{"compound": "(100)-oriented cerium disulfide surface", "space_group": "#129", "system": "12.0 Å thick film", "method": "DFT (r2SCAN)", "avg. NN distance r_NN [Å]": 2.733, "separation of the film's two opposite outermost atomic planes [Å]": 12.86, "smallest interatomic separation [Å]": 2.586}
{"compound": "(010)-oriented YCuSTe surface", "space_group": "#14", "system": "11.0 Å thick film", "method": "hybrid DFT (HSE06)", "avg. NN distance r_NN [Å]": 2.452, "separation of the film's two opposite outermost atomic planes [Å]": 10.53, "smallest interatomic separation [Å]": 2.272}
{"compound": "(112̄0)-oriented ordered KHgAs₀.₅Sb₀.₅ surface", "space_group": "#156", "system": "9.3 Å thick film", "method": "DFT (r2SCAN)", "avg. NN distance r_NN [Å]": 2.837, "separation of the film's two opposite outermost atomic planes [Å]": 7.976, "smallest interatomic separation [Å]": 2.495}
{"compound": "(101)-oriented Fe₂PtPdNi₂ surface", "space_group": "#123", "system": "5.1 Å thick film", "method": "DFT (r2SCAN)", "avg. NN distance r_NN [Å]": 2.450, "separation of the film's two opposite outermost atomic planes [Å]": 4.036, "smallest interatomic separation [Å]": 2.354}
{"compound": "NiTa₂S₆", "space_group": "#12", "system": "ultrathin sheet, 1 layer thick", "method": "r2SCAN+D3(BJ)", "avg. NN distance r_NN [Å]": 2.319, "thickness d from the bottommost to the topmost atom [Å]": 3.526, "unit-cell parameter a [Å]": 3.278, "lattice parameter b [Å]": 17.64}
{"compound": "NiAu4", "space_group": "I4/m", "system": "(110) surface, 13.4 Å film", "method": "DFT (r2SCAN)", "avg. NN distance r_NN [Å]": 2.720, "separation of the film's two opposite outermost atomic planes [Å]": 12.24, "smallest interatomic separation [Å]": 2.641}
{"compound": "(110)-oriented Ra₂TlTaO₆ surface", "space_group": "#225", "system": "12.0 Å thick film", "method": "hybrid DFT (HSE06)", "avg. NN distance r_NN [Å]": 2.174, "separation of the film's two opposite outermost atomic planes [Å]": 11.46, "smallest interatomic separation [Å]": 1.824}
{"compound": "(101̄0)-oriented Y₂PtTe surface", "space_group": "#166", "system": "10.6 Å thick film", "method": "DFT (r2SCAN)", "avg. NN distance r_NN [Å]": 2.833, "separation of the film's two opposite outermost atomic planes [Å]": 9.575, "smallest interatomic separation [Å]": 2.653}
{"compound": "(100)-oriented Y₂ZrP₃ surface", "space_group": "#139", "system": "9.7 Å thick film", "method": "DFT (r2SCAN)", "avg. NN distance r_NN [Å]": 2.673, "separation of the film's two opposite outermost atomic planes [Å]": 8.077, "smallest interatomic separation [Å]": 2.549}
{"compound": "Cu2SnSSe2", "space_group": "Cmc21", "system": "(110) surface, 11.8 Å film", "method": "DFT (r2SCAN)", "avg. NN distance r_NN [Å]": 2.337, "separation of the film's two opposite outermost atomic planes [Å]": 10.20, "smallest interatomic separation [Å]": 2.181}
{"compound": "(110)-oriented Hf₅Ru₄Co surface", "space_group": "#123", "system": "4.5 Å thick film", "method": "DFT (r2SCAN)", "avg. NN distance r_NN [Å]": 2.592, "separation of the film's two opposite outermost atomic planes [Å]": 2.237, "smallest interatomic separation [Å]": 2.502}
{"compound": "CuAsSe2", "system": "(100) film, about 8 Å thick (on the ordered crystal's own axes), with Sb for the outermost As", "method": "DFT (PBEsol)", "avg. NN distance r_NN [Å]": 2.384, "thickness d from the bottommost to the topmost atom [Å]": 6.209, "first-neighbor distance from a substitutional site to the film's host atoms [Å]": 2.545}